1. Ca2WO5 in C2/c: r2SCAN atomic volume 13.1 Å³ per atom
2. Zn2AsBr in P-4m2: PBEsol bulk modulus 46 GPa
3. CoNi in Pm-3m: HSE06 (remark: without LO-TO splitting) top zone-centre optical mode 237 cm⁻¹
4. NbRh5 in Cmmm, under biaxial strain of -2.4% in the (001) plane: PBEsol density of electronic states g(E) within roughly 0.2 eV on either side of the Fermi level 0.796 states/eV per atom, total energy per atom referenced to zero strain 24.96 meV per atom, average in-plane stress (tensile positive) -12.33 GPa
5. InSbS3 in Cmc21, under uniaxial strain of +2.4% in the [010] direction: r2SCAN+D3(BJ) (remark: without LO-TO splitting) top zone-centre optical mode 320 cm⁻¹
6. NaCuC2 in P4/mmm, under uniaxial strain of +1% in the [100] direction: PBEsol min. optical phonon freq. at Γ (imag. as negative) 93.07 cm⁻¹
7. ordered FrZn0.5Cd0.5I3 in P-3m1: r2SCAN+SOC calculated E_gap 2.13 eV
8. Ti2FeIr2PdAl2 in P-4m2, -1% biaxial strain in the (001) plane: PBEsol min. optical phonon freq. at Γ (imag. as negative) 103.2 cm⁻¹